DFT results

Compound	Symmetry	Method	max. abs. magnetic moment per Co atom (within atomic spheres) [μB]
Co2V2O7	No. 14	hybrid DFT (HSE06)	2.60